With r2SCAN meta-GGA, we obtain for KSi2P3 (space group C2/c) a magnetic moment of 0.00 μB/atom. Calculations on MgTi3O6 (space group R-3) with r²SCAN+U yield a magnetic moment of 0.00 μB/atom. Calculations on BiCuO40Pb6Ti16 (space group P1) with r²SCANh yield a magnetic moment of 0.00 μB/atom. With r²SCAN+rVV10, we obtain for As2Rb6TeZn (space group R-3m) a magnetic moment of 0.00 μB/atom. Calculations on AlMnNb4Si2 (space group I4/mcm) with r2SCAN meta-GGA yield a magnetic moment of 0.00 μB/atom. Calculations on CrSiTeO8 (space group C2221) with r2SCAN meta-GGA yield a magnetic moment of 0.00 μB/atom. Calculations on LiNi2Sm2 (space group P4/mbm) with DFT (PBEsol) (remark: 4f moments left out) yield a magnetic moment of 0.00 μB/atom. Calculations on Ir3Zn (space group P63/mmc) with r2SCAN meta-GGA yield a magnetic moment of 0.00 μB/atom. With r2SCAN meta-GGA, we obtain for Co2GeTeTi2 (space group P-4m2) a magnetic moment of 0.00 μB/atom. With r²SCANh, we obtain for AlCa7NbO48Sr16W7 (space group P1) a magnetic moment of 0.00 μB/atom. Calculations on CsSe4Ta25Te6 (space group P-4) with r²SCAN+rVV10 yield a magnetic moment of 0.00 μB/atom. Calculations on Sn2Ge3O8 (space group R-3m) with HSEsol yield a magnetic moment of 0.00 μB/atom. Calculations on Ba4Pt2Bi (space group I-42d) with r²SCAN+rVV10 yield a magnetic moment of 0.00 μB/atom. Calculations on H4K2Mg (space group Pnma) with HSEsol yield a magnetic moment of 0.00 μB/atom. With r2SCAN meta-GGA, we obtain for Ni4RuBe4Te (space group P4/nmm) (remark: the magnetic order is undecided) a magnetic moment of 0.01 μB/atom. With r²SCANh, we obtain for CaSn2Te3 (space group Immm) a magnetic moment of 0.00 μB/atom. Calculations on Cs4HfO4 (space group Ibam) with r²SCAN+rVV10 yield a magnetic moment of 0.00 μB/atom. With r2SCAN meta-GGA, we obtain for Co2O4Tl (space group P21/m) (remark: the magnetic order is undecided) a magnetic moment of 0.00 μB/atom. Calculations on Pt6ScY6Zr3 (space group P312) with r2SCAN meta-GGA (remark: the magnetic order is undecided) yield a magnetic moment of 0.00 μB/atom. Calculations on Al12Au5Si (space group C2/m) with r2SCAN meta-GGA yield a magnetic moment of 0.00 μB/atom. With HSE06+D3, we obtain for AlSe (space group P63/mmc) a magnetic moment of 0.00 μB/atom. With r2SCAN meta-GGA, we obtain for Na2Li9Ti19WB48 (space group R3m) a magnetic moment of 0.00 μB/atom. With DFT (PBEsol), we obtain for B16BeCu15PSe31 (space group P1) a magnetic moment of 0.00 μB/atom. With r2SCAN meta-GGA, we obtain for Ca2N2Zn (space group I4/mmm) a magnetic moment of 0.00 μB/atom. With r²SCAN+U, we obtain for FeVO4 (space group P3121) a magnetic moment of 0.00 μB/atom. With r2SCAN meta-GGA, we obtain for Ba7O64Se8SnV16 (space group Pm) a magnetic moment of 0.00 μB/atom. With r²SCAN+U, we obtain for La10Zn6O21 (space group P21) a magnetic moment of 0.00 μB/atom. Calculations on K2PPt8 (space group Amm2) with DFT (PBEsol) yield a magnetic moment of 0.00 μB/atom. Calculations on RhTiCl6 (space group C2) with r²SCAN+U yield a magnetic moment of 0.00 μB/atom. Calculations on Au3Ba2Cs (space group Cmcm) with r2SCAN meta-GGA yield a magnetic moment of 0.00 μB/atom. With r2SCAN meta-GGA, we obtain for Ni7P2Zn (space group I4/mmm) a magnetic moment of 0.00 μB/atom. With r²SCAN+rVV10, we obtain for Ta2ReP (space group I-42m) a magnetic moment of 0.00 μB/atom.